First-principles data

Q: What does ωB97M-V//ωB97X-D3(BJ) give for the addition channel of the gas-phase RuOF4 + H2S reaction leading to Ru(OH)(SH)F4 (remark: not checked against measurements; spin-contaminated)?
A: The reaction enthalpy ΔHr (298 K) is -40.3 kJ/mol, the Gibbs free energy of reaction at 100 °C and 1 bar is -1.5 kJ/mol, the Gibbs free energy of reaction at 200 °C and 1 bar is 8.9 kJ/mol, the Gibbs free energy of reaction at 300 °C and 1 bar is 19.1 kJ/mol and the Gibbs free energy of reaction at 400 °C and 1 bar is 29.0 kJ/mol.

Q: What does ωB97M-V//ωB97X-D3(BJ) give for the ligand-exchange pathway from Pt(CH2CHCH2)2 + BH3 to PtH(CH2CHCH2) + BH2CH2CHCH2 in the gas phase (remark: not checked against measurements)?
A: The reaction enthalpy ΔHr (298 K) is 85.9 kJ/mol, the Gibbs free energy of reaction at 100 °C and 1 bar is 64.2 kJ/mol, the Gibbs free energy of reaction at 200 °C and 1 bar is 58.5 kJ/mol, the Gibbs free energy of reaction at 300 °C and 1 bar is 52.8 kJ/mol and the Gibbs free energy of reaction at 400 °C and 1 bar is 47.2 kJ/mol.